At the HSE06 on r2SCAN geometries level, an O atom (bonded to 1 Ga and 2 Zn; 3.41 Å from the defect) at interstitial H (charge +1; as a hydroxyl; nearest metals Ga at 2.5 Å, Ga at 2.7 Å, In at 2.8 Å, Ga at 3.3 Å and Ga at 3.9 Å) in amorphous InGaZnO4 of low density (4.75 g/cm³) (remark: such values missed their lab check; a learned potential made the glass; includes a lasting rearrangement of the glass) shows a quadrupole coupling C_Q of ¹⁷O of 4.62 MHz.